DFT results

With ωB97M-V//r²SCAN+rVV10, we obtain for the reaction Al* + F* + NH3(g) → Al(NH2)* + HF(g) at a top Al atom (originally bonded to 3 F and 3 O) on fluorinated α-phase Al2O3(0001) with 10.2 F per square nanometre (on a reconstructed surface, cell area 1.37 nm²) (remark: not checked against measurements; the surface has many rebuilt forms, and lower ones may exist) a ligand uptake energy (negative = exothermic) of -0.01 eV.
With DFT (PBEsol), we obtain for Ni at the Σ9 (221)[1-10] symmetric tilt boundary in face-centred cubic Rh (number of solute atoms per unit GB area = 1.15 nm⁻²) (remark: the same calculation in r2SCAN missed its lab check) a lowest segregation energy E_seg,min with respect to the most stable solute site in bulk Rh (negative if bound) of -0.12 eV.
With DD-PBE0 on HSE06 geometries, we obtain for Zn on Ti's site in tetragonal SrTiO3 (I4/mcm) (charge -1, spin 1/2, about C1 symmetry, nucleus: O with 2 Ti at 1.89 to 2.08 Å and 3 Sr at 2.70 to 2.79 Å, 5.1 Å from the atom with the most spin) (remark: this charge is never the stable one; some of the distortion may be the host's own) an a_iso(¹⁷O) of -5.40 MHz, a ¹⁷O dipolar hyperfine coupling T (A∥ = a_iso + 2T) of -6.98 MHz and a Voronoi spin population of the atom of 0.042 electrons.
Calculations on a single Co adatom on Si(100)-(2×1), with one Cl on each dimer atom (including any reaction with the surface) with HSE06+D3(BJ)//r²SCAN+rVV10 (remark: the same calculation in r2SCAN+rVV10 missed its lab check; an atom lies within the surface; it reacts with the surface, and a lower structure may well be missing) yield an adsorption energy relative to the isolated gas-phase atom (positive = exothermic) of 2.46 eV.
Calculations on a sulfur-on-oxygen substitution in hafnium zirconium oxide (HfZrO4) (#7) (O site, CN = 2 Hf + 1 Zr, ⟨d⟩ = 2.11 Å, M = 0 μB (q = +4) and 1 μB (q = +3), metastable geometry for q = +4) with HSE06 + one-dimensional multiphonon theory (remark: it has rearranged away from the named sites; one charge is never the lowest (negative U); other routes probably dominate; depends on where the coupling is taken; such values missed their lab check badly, and real capture can be far faster) yield an electron capture cross section by direct multiphonon emission at 300 K for the defect in charge state +4 of 1.2e-24 cm², an electron capture cross section by direct multiphonon emission at 450 K for the defect in charge state +4 of 6.1e-24 cm² and a Cn (300 K, direct multiphonon capture, defect charge q = +4 before capture) of 1.1e-17 cm³/s.
Calculations on an O atom (of a hydroxyl; neighbours Ga at 1.93 Å (which has 5 O), Zn at 2.08 Å (5 O), Zn at 2.16 Å (5 O); H at 0.973 Å; 0.97 Å from the defect) at interstitial H (charge +1; as a hydroxyl; nearest metals Zn at 2.4 Å, Ga at 2.4 Å, Ga at 2.5 Å, Zn at 2.6 Å and Ga at 2.7 Å) in amorphous Ga-Zn mixed oxide with a molar Ga-to-Zn ratio of 2:1 (broadening width 1 eV, energies corrected to reproduce the experimental peak in ZnO) with LAK with a full core hole on r²SCAN geometries (remark: such values missed their lab check; a learned potential made the glass) yield an O K-edge absorption threshold (taken at a cross-section of 0.25 Mb) of 534.43 eV, an O K-edge XAS intensity-weighted average energy (IWAE, 528–548 eV) of 539.30 eV, an O K-edge NEXAFS peak position (1st of 2) of 536.4 eV and an energy of the 2nd of 2 maxima in the oxygen K-edge X-ray absorption spectrum of 540.3 eV.
With optB88-vdW//rev-vdW-DF2, we obtain for HCOOH* → CHOH* + O* on Ru(0001) with 1.3 nm⁻² of preadsorbed 1,3-cyclohexadiene (1.59 nm² cell, chd: 1,3-cyclohexadiene) (remark: not checked against measurements; an adsorbed state may be short-lived; the search may have missed a lower arrangement of the layer) a reaction energy relative to isolated adsorbed species, without coadsorbate interactions of -0.57 eV.
Calculations on the lutetium–niobium complex (Lu_Hf–Nb_Hf) in monoclinic HfO2 (charge +1, spin 1/2, about C1 symmetry, nucleus: O with 1 Nb at 1.89 Å, 1 Hf at 2.21 Å and 1 Lu at 2.21 Å, 2.85 Å from the atom with the most spin) with r²SCAN on HSE06 geometries (remark: in a test radical the isotropic part was over 25% off the all-electron value) yield an a_iso(¹⁷O) of -6.79 MHz and a ¹⁷O dipolar hyperfine coupling T (A∥ = a_iso + 2T) of -5.58 MHz.
With LC-ωPBE-D3(BJ)/SMD//B3LYP-D4, we obtain for the Si(NH2)(OH)2-OSiH3 + H2PO4⁻ reaction in water (Si–O cleavage, silicon oxynitride cluster model) (3 additional explicit water molecules, 1 M etchant, associative mechanism) (remark: this method missed its lab check; the change with temperature is unreliable; probably overstates the barrier, as another protonated group would leave first) a log10 of the pseudo-first-order Eyring rate constant per bond in s⁻¹ at 80 °C and 1 mol/L etchant of 1.8 and a log10 of the pseudo-first-order Eyring rate constant per bond in s⁻¹ at 160 °C and 1 mol/L etchant of 3.7.
With optB88-vdW//rev-vdW-DF2, we obtain for the surface reaction CH3C(CH)O_ads → CH3CCH_ads + O_ads on CoSi2(110), Co/Si termination (remark: the same calculation in rev-vdW-DF2 missed its lab check) an energy barrier for the surface reaction from the adsorbed initial state of 0.51 eV.
Calculations on the reaction Mo(CH2CHCH2)Cp(CO)2(g) + 7 N2H4(g) → Mo(s) + CH3CHCH2(g) + 5 HCN(g) + 2 CO(g) + 9 NH3(g) with r²SCAN+rVV10//rev-vdW-DF2 (remark: this method missed its lab check, putting depositions too far uphill) yield an electronic reaction energy ΔEr of -1.21 eV, a Gibbs free energy change at 200 °C for gaseous reactants and products each at 1 bar of -8.87 eV, a Gibbs free energy change at 300 °C for gaseous reactants and products each at 1 bar of -10.29 eV and a Gibbs free energy change at 400 °C for gaseous reactants and products each at 1 bar of -11.69 eV.
Calculations on the Si-O hydrolysis step in acidic wet etching of SiO2 (modeled by the SiF3-OSi(OH)3 cluster) with aqueous H3O⁺ (6 additional explicit water molecules, 1 M etchant, associative mechanism) with ωB97M-V/SMD//B3LYP-D4 (remark: this method missed its lab check; probably too high, as the hydronium must stay beside the bond) yield a gas-phase electronic component of the free-energy barrier at 25 °C of 62.5 kJ mol⁻¹, a ΔΔG‡_solv (continuum model, 25 °C) of -85.7 kJ mol⁻¹, a ZPE correction to the activation free energy at 25 °C of 5.7 kJ mol⁻¹, a thermal enthalpy component of the free energy barrier at 25 °C of -5.7 kJ mol⁻¹ and a −TΔS‡ at 25 °C of 68.4 kJ mol⁻¹.